Computed values

| formula | space group | functional | average volume per atom [Å³ per atom] |
|---|---|---|---|
| cubic MnCo3 | Pm-3m | MEAM (force field) | 11 |